Calculated properties

W (Pm-3n, No. 223), vacancy-trapped boron, lowest in energy of the symmetry-distinct W sites by r2SCAN+rVV10 on rescaled r2SCAN geometries (remark: not checked against measurements) -> log₁₀ cv for 50% B trapping at 100 °C (cv in vacancies per host atom) -44.9, log₁₀ cv for 50% B trapping at 400 °C (cv in vacancies per host atom) -25.0, log₁₀ cv for 50% B trapping at 800 °C (cv in vacancies per host atom) -15.7
Ta2C (P-3m1, No. 164), bound B–vacancy pair, with the vacancy on the Ta site, by RPBE on rescaled r2SCAN geometries (remark: not checked against measurements) -> log₁₀ cv for 50% B trapping at 100 °C (cv in vacancies per host atom) -17.3, log₁₀ cv for 50% B trapping at 400 °C (cv in vacancies per host atom) -10.1, log₁₀ cv for 50% B trapping at 800 °C (cv in vacancies per host atom) -6.7
Ti2CN (I4_1/amd, No. 141), bound B–vacancy pair, with the vacancy on the Ti site, by PBEsol on rescaled r2SCAN geometries (remark: not checked against measurements) -> log₁₀ cv for 50% B trapping at 100 °C (cv in vacancies per host atom) -58.7, log₁₀ cv for 50% B trapping at 400 °C (cv in vacancies per host atom) -32.8, log₁₀ cv for 50% B trapping at 800 °C (cv in vacancies per host atom) -20.7